Calculated properties

- theta-CuGa2: r²SCAN permittivity at 633 nm (ε1) -4.2, permittivity at 633 nm (ε2) 33
- Ag1 Pt2 Y2 [No. 127]: r²SCAN permittivity at 633 nm (ε1) -3.3, permittivity at 633 nm (ε2) 9.8
- Ga1 Mg1 Sc2 [No. 225]: r²SCAN permittivity at 633 nm (ε1) -4.9, permittivity at 633 nm (ε2) 22
- Hf2 Mg2 Rh3 [No. 166]: r²SCAN permittivity at 633 nm (ε1) 2.3, permittivity at 633 nm (ε2) 18
- Ag2 Al2 Ga1 [No. 166]: r²SCAN permittivity at 633 nm (ε1) -31, permittivity at 633 nm (ε2) 32
- NiAsTe [Pmn21]: r²SCAN permittivity at 633 nm (ε1) 3.9, permittivity at 633 nm (ε2) 27
- Fe1 Rh5 Ti4 [No. 123]: r²SCAN permittivity at 633 nm (ε1) 7.6, permittivity at 633 nm (ε2) 19
- Bi3 Ca7 O2 [No. 65]: r2SCAN+rVV10 permittivity at 633 nm (ε1) 11, permittivity at 633 nm (ε2) 3.3
- C2 Ge1 Sc4 Zn1 [No. 187]: r²SCAN permittivity at 633 nm (ε1) -0.53, permittivity at 633 nm (ε2) 16
- Al4 Ga2 Sr1 [No. 65]: r²SCAN permittivity at 633 nm (ε1) -7.1, permittivity at 633 nm (ε2) 32
- Ag3 Pd1 Sn4 Sr2 [No. 115]: r²SCAN permittivity at 633 nm (ε1) -8.5, permittivity at 633 nm (ε2) 7.8
- Pd2 Se3 [No. 167]: r²SCAN permittivity at 633 nm (ε1) -1.4, permittivity at 633 nm (ε2) 21